First-principles data

an extra Bi atom in organosilicate glass (SiCOH), CH2 bridge fraction 25% (+3 charge state, Fermi level at the middle of the gap, averaged over supercells using the most stable site in each) was studied in r²SCAN (remark: not checked against measurements; the glass is a bond-switching model), where its solution energy (against bulk Bi) equals 8.90 eV and its solution energy (against a free Bi atom) equals 6.62 eV.
Within r2SCAN+rVV10 on r2SCAN geometries, interstitial Co in a-SiCN:H with 39 at.% H (+2 charge state, Fermi level at the middle of the gap, averaged over supercells using the most stable site in each) (remark: not checked against measurements; the glass is a bond-switching model; the glass settled further in some cells) is found to have a solution energy (against bulk Co) of 4.10 eV and a solution energy (against a free Co atom) of -0.79 eV.
W_Si in nickel monosilicide (Pnma) was studied in r²SCAN (remark: not checked against measurements), where its solution energy (against bulk W and bulk Si) equals 3.28 eV.
Within PBE0-D3(BJ) on r2SCAN+rVV10 geometries, one HF molecule in Si32P4O74 model of phosphosilicate glass with one phosphorus atom per eight silicon atoms (lowest-energy interstitial site of one cell, centre 2.23 Å from the nearest pristine host atom, shortest contact with the host H···O 1.48 Å) (remark: not checked against measurements; the glass is a bond-switching model) is found to have a solution energy (from the free gas, negative if bound) of -0.61 eV.
Within PBEsol on r2SCAN geometries, an extra Sc atom in amorphous Al2O3 (charge 0, mean over cells' lowest sites) (remark: not checked against measurements; a learned potential made the glass; charge or spin leaves the guest in some cells; the glass settled further in some cells; this method may prefer other sites) is found to have a solution energy (against bulk Sc) of 0.49 eV and a solution energy (against a free Sc atom) of -4.05 eV.
Within r²SCAN, interstitial O in Ta (Im-3m) (most stable site, O next to 6 Ta, O taken from O2 gas) (remark: this method missed its lab check on heats of solution) is found to have a solution energy (without zero-point energy) of -4.16 eV and a solution energy (with zero-point energy) of -4.13 eV.
Within PBEsol on rescaled r2SCAN geometries, N trapped at a vacancy in Cu (Fm-3m) (N next to 5 Cu, including the vacancy's formation, N taken from NH3 with release of H2) (remark: not checked against measurements) is found to have a solution energy (without zero-point energy) of 3.97 eV and a solution energy (with zero-point energy from r2SCAN) of 3.54 eV.
Within r²SCAN, Pt_Co in cobalt disilicide (Fm-3m) (rich limits from the elemental reference phases or the onset of spontaneous vacancy formation, neglecting secondary compound phases) (remark: not checked against measurements) is found to have a solution energy (Co-rich, Pt from bulk Pt) of -0.19 eV and a solution energy (Si-rich, Pt from bulk Pt) of -1.42 eV.
Within rev-vdW-DF2 on r2SCAN+rVV10 geometries, one H2 molecule in amorphous sp² network of BN (lowest-energy interstitial site of one cell, centre 2.85 Å from the nearest pristine host atom, shortest contact with the host H···B 2.69 Å) (remark: not checked against measurements; the glass is a bond-switching model; for the intact gas, which may also react with the glass) is found to have a solution energy (from the free gas, negative if bound) of -0.15 eV.
Si_Hf in hafnium(III) nitride (Fm-3m) was studied in r²SCAN (remark: not checked against measurements), where its solution energy (against bulk Si and bulk Hf) equals 5.04 eV.
Within PBE0-D3(BJ) on r2SCAN+rVV10 geometries, one NH3 molecule in OH-containing amorphous SiO2 (OH/Si molar ratio 1/6, cell composition Si36O75H6) (lowest-energy interstitial site of one cell, centre 2.4 Å from the nearest pristine host atom, shortest contact with the host N···H 1.62 Å) (remark: not checked against measurements; the glass is a bond-switching model) is found to have a solution energy (from the free gas, negative if bound) of -0.83 eV.
One Xe atom in bridged organosilica glass (SiCOH) with 25% CH2 and 75% O bridges (simulated as Si32C16O48H32) (lowest-energy interstitial site of one cell, centre 3.44 Å from the nearest pristine host atom, shortest contact with the host Xe···H 3.44 Å) was studied in r2SCAN on r2SCAN+rVV10 geometries (remark: not checked against measurements; the glass is a bond-switching model), where its solution energy (from the free gas, negative if bound) equals -0.12 eV.
Interstitial B in Ir (Fm-3m) (most stable site, B next to 6 Ir, B taken from α-rhombohedral B) was studied in RPBE on rescaled r2SCAN geometries (remark: the same calculation in r2SCAN missed its lab check on heats of solution), where its solution energy (without zero-point energy) equals 0.79 eV.
The V_Ti–He complex in titanium(III) nitride (Fm-3m) (6 N neighboring He, counting the cost of forming the Ti vacancy, chemical potentials from gas-phase He and elemental Ti) was studied in r²SCAN (remark: not checked against measurements), where its solution energy (without zero-point energy) equals 4.15 eV and its solution energy (with zero-point energy) equals 4.26 eV.
an extra Al atom in amorphous W64B20N16 (relaxed from the largest voids, mean over sites) was studied in PBEsol on r2SCAN geometries (remark: not checked against measurements; a learned potential made the glass), where its solution energy (against bulk Al) equals 0.35 eV.
Within rev-vdW-DF2 on r2SCAN+rVV10 geometries, one N2 molecule in hydrogenated amorphous carbon (a-C:H) with 36% H (modelled as C96H54) (at one cell's lowest site, centred 2.86 Å from the nearest atom of the undisturbed glass, closest contact N to H 2.62 Å) (remark: not checked against measurements; the glass is a bond-switching model; for the intact gas, which may also react with the glass) is found to have a solution energy (from the free gas, negative if bound) of -0.35 eV.